GLLB-SC predicts that monoclinic Sn<sub>2</sub>ZrS<sub>4</sub>Se<sub>2</sub> in Cm has a m<sub>h</sub>* (harmonic average over directions) of 0.477 mₑ.
GGA-PBEsol predicts that triclinic Sn<sub>4</sub>RuP<sub>4</sub> in P1 has a m<sub>h</sub>* (harmonic average over directions) of 0.727 mₑ.
r2SCAN+D3(BJ) gives trigonal Zn<sub>2</sub>CdMgSe<sub>4</sub> in P3m1 a m<sub>h</sub>* (harmonic average over directions) of 0.427 mₑ.
r2SCAN+D4 predicts that orthorhombic Hg<sub>3</sub>K<sub>3</sub>Rb<sub>3</sub>Te<sub>2</sub>Se in Imm2 (remark: doubtful) has a m<sub>h</sub>* (harmonic average over directions) of 0.699 mₑ.
r2SCAN+rVV10 predicts that Pb3PtS7Te in R3m has a m<sub>h</sub>* (harmonic average over directions) of 1.416 mₑ.
r²SCAN gives LiCuGa2Se4 in I-4 a m<sub>h</sub>* (harmonic average over directions) of 0.467 mₑ.
GGA-PBEsol predicts that Y2Sc3AgSe8 in R3m has a m<sub>h</sub>* (harmonic average over directions) of 0.641 mₑ, a Voigt–Reuss–Hill shear modulus of 12.95 GPa, a Young's modulus E in the Hill approximation of 36.27 GPa, an elastic stiffness c11 of 78.98 GPa and an elastic stiffness c12 of 48.03 GPa.
r2SCAN+rVV10 gives monoclinic SnPdS<sub>3</sub> in C2/m a m<sub>h</sub>* (harmonic average over directions) of 1.541 mₑ and a Γ-point frequency of the computational cell's topmost phonon branch of 387.0 cm⁻¹.
GGA-PBEsol gives SrYF5 in P-1 (remark: doubtful) a m<sub>h</sub>* (harmonic average over directions) of 1.342 mₑ.
SG4 gives Ba2BN2I in R-3m (remark: doubtful) a m<sub>h</sub>* (harmonic average over directions) of 1.927 mₑ.
PBEsol+SOC predicts that cubic TaBiSr<sub>2</sub>O<sub>6</sub> in Fm-3m has a m<sub>h</sub>* (harmonic average over directions) of 0.329 mₑ.
AM05 predicts that orthorhombic ordered Ga<sub>0.2</sub>Sc<sub>0.8</sub>N in Imm2 has a m<sub>h</sub>* (harmonic average over directions) of 2.445 mₑ.
HSE06+D3(BJ) gives orthorhombic I<sub>4</sub>BrF<sub>3</sub> in Imm2 a m<sub>h</sub>* (harmonic average over directions) of 1.189 mₑ, a Voigt–Reuss–Hill shear modulus of 4.56 GPa, a Young's modulus E in the Hill approximation of 11.78 GPa, a Γ-point frequency of the computational cell's topmost phonon branch of 461.2 cm⁻¹, an enthalpy of mixing ΔH<sub>mix</sub> from the Cmcm end members IBr and IF of -10.49 meV/atom and a ν<sub>VRH</sub> of 0.291.
MVS gives BaSrCa2O2S2 in P3m1 (remark: doubtful) a m<sub>h</sub>* (harmonic average over directions) of 8.454 mₑ.
GGA-PBEsol gives CsZnInBr2Cl4 in C2 (remark: doubtful) a m<sub>h</sub>* (harmonic average over directions) of 4.583 mₑ.
r²SCAN gives half-Heusler IrTiSb a m<sub>h</sub>* (harmonic average over directions) of 0.543 mₑ.
r²SCAN predicts that rhombohedral BeRb<sub>4</sub>P<sub>2</sub> in R-3m has a m<sub>h</sub>* (harmonic average over directions) of 1.977 mₑ.
GGA-PBEsol gives rhombohedral CsCP in R3m (remark: doubtful) a m<sub>h</sub>* (harmonic average over directions) of 1.712 mₑ.
LDA predicts that trigonal ZnHg<sub>2</sub>Mg<sub>3</sub>S<sub>6</sub> in P3m1 has a m<sub>h</sub>* (harmonic average over directions) of 0.328 mₑ.
r²SCAN predicts that orthorhombic Mg<sub>3</sub>HgS<sub>2</sub>Se<sub>2</sub> in Pmm2 (remark: doubtful) has a m<sub>h</sub>* (harmonic average over directions) of 0.608 mₑ.
GFN1-xTB (tight binding) predicts that Ge5C3 in I-42m has a m<sub>h</sub>* (harmonic average over directions) of 0.262 mₑ, a Voigt–Reuss–Hill shear modulus of 72.75 GPa, a Young's modulus E in the Hill approximation of 182.2 GPa, an elastic stiffness c11 of 197.6 GPa and an elastic stiffness c12 of 84.37 GPa.
vdW-DF3-opt2 predicts that tetragonal VNa<sub>2</sub>KO<sub>4</sub> in I-42m (remark: doubtful) has a m<sub>h</sub>* (harmonic average over directions) of 3.462 mₑ.
GGA-PBEsol gives BaSr2As2 in P-3m1 (remark: doubtful) a m<sub>h</sub>* (harmonic average over directions) of 0.589 mₑ.
r2SCAN+rVV10 predicts that NaYIn2I6 in R3, no. 146 has a m<sub>h</sub>* (harmonic average over directions) of 2.315 mₑ.
GGA-PBEsol gives La2Br4ICl in Amm2 (remark: doubtful) a m<sub>h</sub>* (harmonic average over directions) of 0.909 mₑ.
LDA predicts that tetragonal Al<sub>2</sub>CaS<sub>4</sub> in I422 (remark: doubtful) has a m<sub>h</sub>* (harmonic average over directions) of 1.037 mₑ.
r2SCAN+rVV10 gives rhombohedral MgBe<sub>3</sub>SeTe<sub>3</sub> in R3m a m<sub>h</sub>* (harmonic average over directions) of 0.445 mₑ.
LDA gives CaZnC2N4 in R-3m (1 + 1 superlattice) a m<sub>h</sub>* (harmonic average over directions) of 0.960 mₑ.
GGA-PBEsol predicts that monoclinic SrSe<sub>4</sub> in C2/c has a m<sub>h</sub>* (harmonic average over directions) of 0.555 mₑ.
r²SCAN gives monoclinic HfRb<sub>2</sub>Cl<sub>2</sub>I<sub>4</sub> in C2/m a m<sub>h</sub>* (harmonic average over directions) of 1.308 mₑ.
r²SCAN gives Cs2LiInF6 in P-3m1 (remark: doubtful) a m<sub>h</sub>* (harmonic average over directions) of 5.904 mₑ.
HLE16 gives tetragonal CaLiN in P4<sub>2</sub>/mmc a m<sub>h</sub>* (harmonic average over directions) of 0.997 mₑ.